Crystal	Space group	Case	measured	Method	Remark	Result
AgCa₂Si	No. 38	-	-	PBE	-	DOS near EF (about ±0.2 eV) 0.610 states/eV per atom; mean Fermi speed 3.742 10⁵ m/s
ZnCd₃Se₂Te₂ (010) surface	No. 8	4.4 Å film	-	rSCAN	-	calculated E_gap 2.3 eV
NiCoSi₂ (001) surface	No. 4	13.3 Å film	-	AM05	doubtful: it includes the strain energy of another functional's geometry	surface energy 1.7 J/m2
TaSi2	-	(001) film, about 8 Å thick	-	rVV10	-	workfunction 4.2 eV
A-lanthanum sesquioxide (10-11) surface	-	8.9 Å film	La2O3 (P-3m1): electron affinity 1.9 eV	PBE+D3	-	EA 0.9 eV
NiAs-type chromium(II) telluride	No. 194	-	ordered moment 2.45 μB (NiAs type, for Cr)	PBEsol	-	DOS near EF (about ±0.4 eV) 0.685 states/eV per atom; spin polarization around the Fermi energy 32.27 %; largest on-site spin moment 3.188 μB
aluminium nitride (AlN)	No. 216	(110) face, 10.9 Å film	AlN (P63mc): ionisation energy 9.5 eV (air-exposed epitaxial film, unchanged after sputter and anneal, synchrotron ARUPS)	PBE	-	E_vac − E_VBM 5.6 eV
NiO	I4/mmm	Fe substituting for Ni, under +2.4% of biaxial strain in the (001) plane, 25% Fe	-	PBE	not the ground state	spin polarization around the Fermi energy -61.93 %
MoW₂ (10-10) surface	No. 164	3.9 Å film	-	PBEsol	-	surface energy 3.7 J/m2
Al₂NiTa	No. 119	-	-	LDA	without LO-TO splitting	maximum zone-center phonon frequency (no LO-TO splitting) 384 cm-1
Nb2CN	R-3m	neutral C vacancy, 28-atom cell	-	PBEsol	-	DOS near EF (about ±0.4 eV) 0.370 states/eV per atom
CdPbTe₂	No. 186	sheet, 3 layers	-	rVV10	-	avg. NN distance rNN 2.930 Å; geometric thickness (center to center of the outermost atoms) 22.72 Å; average layer spacing d_avg 8.498 Å